Calculated properties

PBE run on S1 Si1 Te1 in I2_12_12_1, orthorhombic finished: CBM effective mass = 0.55 m_0